Calculated properties

Calculations on the reaction Cu* + Cl* + Hdmae(g) → Cu vacancy + Cu(dmae)(g) + HCl(g) (dmae = 2-dimethylaminoethoxide) at a top Cu atom (originally bonded to 3 Cl) on CuCl(110) (1.60 nm² surface cell) with r2SCAN+rVV10 (remark: this method missed its lab check on which materials etch; the whole slab distorted, so it may not be the real surface) yield an overall reaction energy per atom removed of 3.79 eV.
With RPBE//r2SCAN+rVV10, we obtain for the reaction Ga* + 3 F* + 3 SiBr4(g) → Ga vacancy + GaBr3(g) + 3 SiFBr3(g) at a top Ga atom (originally bonded to 5 F) on GaF3(01-12) at its fivefold site (2.01 nm² surface cell) (remark: r2SCAN+rVV10 missed its lab check on which materials etch) an overall reaction energy per atom removed of -0.60 eV.